DFT results

According to HSE, Mg substituting for Pb in PbSe2 [I4/mcm] (1 in 8) (remark: doubtful: it includes the strain energy of another functional's geometry) has a ΔE_sub of -0.8 eV.